{"formula": "Sc5PtP", "sg": "P3m1, no. 156", "xc": "DFT (r2SCAN)", "volume per atom [Å^3/atom]": 23}